At the HSE06 level, Cd₃SeTe₂ (P3m1) shows a calculated energy gap of 1.06 eV.
According to PBE+D3(BJ), Te (tellurium) (C2/m) (remark: doubtful: it relaxed to a cell whose proportions differ from the given one's by over 8%) has a calculated energy gap of 0.00 eV. When Te (hexagonal, P3121) is measured, the band gap is 0.34 eV.